Simulation summary

Within r²SCAN, the recoil ejection of Si from the surface of (101)-oriented α-cristobalite SiO₂ with surface fluorine at an areal density of 4.9 × 10¹⁴ cm⁻² (Si bonded to 4 O atoms of the slab and 2.44 Å lower than the highest atom, initial velocity along the outward normal, 1.63 nm² supercell, T = 0 K) is found to have a mean length of its Si-O bonds to the surface (before the kick) of 1.61 Å, a Bader charge of the kicked Si (before the kick) of 3.24 e and a mean Bader charge of the O bonded to it (before the kick) of -1.61 e.